Fe<sub>8</sub>Ti<sub>7</sub>Sc (Pm-3m, cubic) by r2SCAN meta-GGA => magnetic moment 0.00 μB/atom
Co3AuO6 (P-1) by r2SCAN+U => ρ<sub>calc</sub> 7.87 g cm⁻³, energy above the convex hull of competing phases 71 meV per atom, DOS at the Fermi level 0.13 per eV per atom